DFT results

Calculations on a Pt2Ni(100) slab (space group I4/mmm) (4.1 Å film) with GGA-PBEsol yield a computed band gap of 0.0 eV.